{"compound": "Ag3Cu3In2", "space_group": "Pmm2, No. 25", "system": "point defect Cd_In (site 2 of 2), 12.5% Cd", "method": "WC", "mean density of states in a window of roughly ±0.4 eV centred on EF [states/eV per atom]": 0.255}
{"compound": "SnSi3", "space_group": "P-6m2, No. 187", "system": "point defect Sb_Si (next to 4 Si), 1 in 24", "method": "PBE", "mean density of states in a window of roughly ±0.4 eV centred on EF [states/eV per atom]": 0.142}
{"compound": "ζ′-Au5Sn", "system": "point defect Sn_Au[0] (next to 9 Au and 3 Sn), 24-atom cell", "method": "PBEsol", "remark": "doubtful", "mean density of states in a window of roughly ±0.4 eV centred on EF [states/eV per atom]": 0.280}
{"compound": "NiSi2", "space_group": "Fm-3m, No. 225", "system": "point defect N_i[0], 24-atom cell", "method": "PBE", "mean density of states in a window of roughly ±0.4 eV centred on EF [states/eV per atom]": 0.278}
{"compound": "Hf4CN3", "space_group": "R-3m, No. 166", "system": "point defect B_N (site 1 of 2), 8.33% B", "method": "PBEsol", "remark": "doubtful: the k-mesh, or the interpolation on it, may be too coarse", "mean density of states in a window of roughly ±0.4 eV centred on EF [states/eV per atom]": 0.257}
{"compound": "NbWMoSi6", "space_group": "Fmm2, No. 42", "system": "point defect O_i[0], 27-atom cell", "method": "PBEsol", "mean density of states in a window of roughly ±0.4 eV centred on EF [states/eV per atom]": 0.248}
{"compound": "In2Fe2CSe", "space_group": "P4mm, No. 99", "system": "point defect Cl_Se, 1 in 4", "method": "PBEsol", "mean density of states in a window of roughly ±0.4 eV centred on EF [states/eV per atom]": 0.606}
{"compound": "LaPdCu4", "space_group": "R3m", "system": "Au substituting for Pd, 1 in 4", "method": "PBEsol", "mean density of states in a window of roughly ±0.4 eV centred on EF [states/eV per atom]": 0.456}
{"compound": "NbS2", "space_group": "P6_3/mmc, No. 194", "method": "PBE+D3(BJ)", "remark": "doubtful", "mean density of states in a window of roughly ±0.4 eV centred on EF [states/eV per atom]": 0.684}
{"compound": "Nb2CAs MAX phase", "space_group": "P6_3/mmc, No. 194", "system": "point defect B_C, 25% B", "method": "r2SCAN", "mean density of states in a window of roughly ±0.4 eV centred on EF [states/eV per atom]": 0.301}
{"compound": "TaNb3N4", "space_group": "P-6m2, No. 187", "system": "point defect Hf_Nb (site 2 of 2), 1 in 12", "method": "PBE", "remark": "doubtful", "mean density of states in a window of roughly ±0.4 eV centred on EF [states/eV per atom]": 0.177}
{"compound": "Nb2VN3", "space_group": "P-6m2, No. 187", "method": "PBE", "mean density of states in a window of roughly ±0.4 eV centred on EF [states/eV per atom]": 0.176}
{"compound": "A15 Cr3Ge", "system": "substitutional vanadium impurity at the Cr site, 16.7% V", "method": "r2SCAN+rVV10", "mean density of states in a window of roughly ±0.4 eV centred on EF [states/eV per atom]": 0.645}
{"compound": "Ta2Si", "space_group": "Ibam, No. 72", "system": "point defect Ga_Si, under -1% of biaxial strain in the (100) plane, 1 in 8", "method": "LDA", "mean density of states in a window of roughly ±0.4 eV centred on EF [states/eV per atom]": 0.579}
{"compound": "SnSi3Ge4", "space_group": "P3m1, No. 156", "system": "point defect Mn_Si (next to 3 Ge and 1 Si), 1 in 12", "method": "LDA", "mean density of states in a window of roughly ±0.4 eV centred on EF [states/eV per atom]": 0.139, "near-EF spin polarization [%]": 21.49, "net spin magnetization integrated over the cell [Bohr magnetons]": 3.371, "largest local spin magnetic moment μ_spin [Bohr magnetons]": 3.614}
{"compound": "LiAg7", "space_group": "Fm-3m, No. 225", "system": "point defect Mg_Ag (next to 12 Ag), 1 in 28", "method": "LDA", "mean density of states in a window of roughly ±0.4 eV centred on EF [states/eV per atom]": 0.287}